Computed values

According to DFT (PBEsol), SrNa4P2 (space group R-3m, rhombohedral) has a C13 of 15.54 GPa, a C33 of 49.54 GPa, a C44 of 17.61 GPa, a νH of 0.257, a longitudinal wave speed cL in a polycrystal of 4.822 km s⁻¹ and a S-wave velocity of the polycrystalline material of 2.757 km s⁻¹. At the DFT (r2SCAN) level, AlNb (space group P-6m2, hexagonal) shows a C13 of 73.87 GPa, a C33 of 307.8 GPa, a C44 of 87.96 GPa, a νH of 0.311, a longitudinal wave speed cL in a polycrystal of 6.339 km s⁻¹ and a S-wave velocity of the polycrystalline material of 3.322 km s⁻¹. At the DFT (PBEsol) level, AgSc3Lu2Se8 (space group R3m, rhombohedral) shows a C13 of 50.48 GPa, a C33 of 97.74 GPa, a C44 of 12.47 GPa, a νH of 0.391, a longitudinal wave speed cL in a polycrystal of 3.817 km s⁻¹ and a S-wave velocity of the polycrystalline material of 1.613 km s⁻¹. According to hybrid DFT (HSE06), AlV2 (space group I4/mmm, tetragonal) has a C13 of 100.9 GPa, a C33 of 251.9 GPa, a C44 of 125.3 GPa, a νH of 0.240, a longitudinal wave speed cL in a polycrystal of 7.705 km s⁻¹ and a S-wave velocity of the polycrystalline material of 4.504 km s⁻¹. According to DFT (PBEsol), Li2ZnPbO4 (space group I-42m) has a C13 of 67.66 GPa, a C33 of 69.21 GPa, a C44 of 45.46 GPa, a νH of 0.334, a longitudinal wave speed cL in a polycrystal of 4.369 km s⁻¹ and a S-wave velocity of the polycrystalline material of 2.181 km s⁻¹. According to DFT (PBEsol), Co8Mo (space group I4/mmm, tetragonal) has a C13 of 204.0 GPa, a C33 of 350.1 GPa, a C44 of 175.6 GPa, a largest local spin magnetic moment μ_spin of 1.296 μB, a νH of 0.289 and a longitudinal wave speed cL in a polycrystal of 6.506 km s⁻¹. At the PBEsol+D3(BJ) level, ordered ZnS0.25Se0.25Te0.5 (space group P3m1, trigonal) shows a C13 of 49.65 GPa, a C33 of 125.9 GPa, a C44 of 19.87 GPa, a νH of 0.348, a longitudinal wave speed cL in a polycrystal of 4.280 km s⁻¹ and a S-wave velocity of the polycrystalline material of 2.065 km s⁻¹. According to DFT (PBEsol), IrRu (space group P4/mmm, tetragonal) has a C13 of 243.7 GPa, a C33 of 615.7 GPa, a C44 of 293.8 GPa, a νH of 0.228, a longitudinal wave speed cL in a polycrystal of 6.261 km s⁻¹ and a S-wave velocity of the polycrystalline material of 3.716 km s⁻¹. At the DFT (PBEsol) level, CuIr2Ba (space group R3m, rhombohedral) shows a C13 of 21.23 GPa, a C33 of 135.5 GPa, a C44 of 10.77 GPa and a νH of 0.327. At the DFT (PBEsol) level, SnSi5C6 (space group P3m1, trigonal) shows a C13 of 61.31 GPa, a C33 of 502.5 GPa, a C44 of 127.4 GPa, a νH of 0.193, an empirical Vickers hardness estimate of 23.54 GPa and a longitudinal wave speed cL in a polycrystal of 10.01 km s⁻¹. At the N12 level, CaCuB (space group P-6m2) (remark: doubtful: it relaxed to a cell whose proportions differ from the given one's by over 8%) shows a C13 of 69.46 GPa, a C33 of 69.48 GPa, a C44 of 45.52 GPa, a direction-averaged Drude plasma frequency of 6.660 eV, a free-carrier plasma energy in the ab plane of 7.153 eV and an intraband plasma energy for polarisation parallel to the c axis of 5.543 eV. According to DFT (PBEsol), SnMgAg2Cl6 (space group R3, rhombohedral) has a C13 of 37.91 GPa, a C33 of 51.17 GPa, a C44 of 10.08 GPa, a νH of 0.409, a longitudinal wave speed cL in a polycrystal of 3.715 km s⁻¹ and a S-wave velocity of the polycrystalline material of 1.456 km s⁻¹. According to DFT-LDA, MgCaSe2 (space group R-3m, rhombohedral) has a C13 of 39.99 GPa, a C33 of 110.0 GPa, a C44 of 42.50 GPa, a νH of 0.246, a longitudinal wave speed cL in a polycrystal of 5.216 km s⁻¹ and a S-wave velocity of the polycrystalline material of 3.027 km s⁻¹. According to HISS, SnTaSe2 (space group P-6m2, hexagonal) has a C13 of 21.05 GPa, a C33 of 169.9 GPa, a C44 of 9.49 GPa and a νH of 0.314. At the DFT (PBEsol) level, ordered Ba0.5Sr0.5S0.5Te0.5 (space group R3m, rhombohedral) shows a C13 of 29.47 GPa, a C33 of 63.58 GPa, a C44 of 32.58 GPa, a νH of 0.257, a longitudinal wave speed cL in a polycrystal of 3.887 km s⁻¹ and a S-wave velocity of the polycrystalline material of 2.224 km s⁻¹. According to DFT (PBEsol), ordered W0.5Mo0.5Ru (space group P4/mmm, tetragonal) has a C13 of 261.1 GPa, a C33 of 439.6 GPa, a C44 of 162.0 GPa, a direction-averaged Drude plasma frequency of 8.708 eV, a free-carrier plasma energy in the ab plane of 9.143 eV and an intraband plasma energy for polarisation parallel to the c axis of 7.766 eV.